Simulation summary

r²SCAN run on ScPdP(10-10) surface (P-62m), film 22.6 angstroms in thickness finished: work function φ = 2.89 eV
r²SCAN run on MgSc2Br6 (C2/m), nanosheet, number of layers: 3 finished: work function φ = 3.64 eV
LDA run on HfTaS2Se2, V substituting for Hf in a sheet, 1 in 6 (remark: doubtful) finished: work function φ = 5.23 eV
GGA-PBEsol run on ordered In0.5Ga0.5Te(101) surface (I4/mcm), film 10.4 angstroms in thickness finished: work function φ = 4.31 eV